Calculated properties

Q: What does r²SCAN+rVV10//rev-vdW-DF2 give for the reaction cyclo[CCCH2CH2CHCHCH2CH]* → cyclo[CCCH2CH2CCHCH2CH]* + H* on Ru(0001) (remark: not checked against measurements)?
A: The reaction energy at infinite separation of the adsorbed species is -0.15 eV.

Task: estimate the RPBE//rev-vdW-DF2 result for the elementary step CCCC* + * → CCC* + C* on Mo(110) (remark: not checked against measurements).
Answer: reaction energy at infinite separation of the adsorbed species 0.06 eV